First-principles data

Q: What does harmonic transition-state theory on RPBE//rev-vdW-DF2 give for Ir(1,5-cyclooctadiene)* + O* → Ir(cyclo[CCH$_{2}$CH$_{2}$CHCHCH$_{2}$CH$_{2}$CH])* + OH* on the Ir(100) surface (cod: 1,5-cyclooctadiene)?
A: The log10 of the forward rate constant in s⁻¹ (200 °C, per site at unit coverages) is 1.2, the log10 of the forward rate constant in s⁻¹ (300 °C, per site at unit coverages) is 3.1, the log10 of the forward rate constant in s⁻¹ (400 °C, per site at unit coverages) is 4.5 and the log10 of the backward rate constant in s⁻¹ (300 °C, per site at unit coverages) is 5.8.